Computed values

[PBEsol on rescaled r²SCAN geometries] Al3Ni2 (P-3m1), Ar bound to the Al vacancy, the lowest of the inequivalent Al sites (remark: not checked against measurements; includes the vacancy's move to another kind of site): log10 of the vacancies per host atom needed to trap half of the Ar (100 °C) = -45.7, log10 of the vacancies per host atom needed to trap half of the Ar (400 °C) = -25.8, log10 of the vacancies per host atom needed to trap half of the Ar (800 °C) = -16.6
[PBEsol on rescaled r²SCAN geometries] AlTi2C (P63/mmc), Ar bound to the Al vacancy (remark: not checked against measurements): log10 of the vacancies per host atom needed to trap half of the Ar (100 °C) = -51.1, log10 of the vacancies per host atom needed to trap half of the Ar (400 °C) = -28.9, log10 of the vacancies per host atom needed to trap half of the Ar (800 °C) = -18.7
[r²SCAN+rVV10 on rescaled r²SCAN geometries] titanium trialuminide (I4/mmm), Ar bound to the Ti vacancy (remark: not checked against measurements; the lowest interstitial has a host atom off its site, which may take a high barrier to reach; in the undisturbed crystal it would dissolve less, bind to vacancies much more strongly and perhaps move faster): log10 of the vacancies per host atom needed to trap half of the Ar (100 °C) = -46.7, log10 of the vacancies per host atom needed to trap half of the Ar (400 °C) = -25.9, log10 of the vacancies per host atom needed to trap half of the Ar (800 °C) = -16.3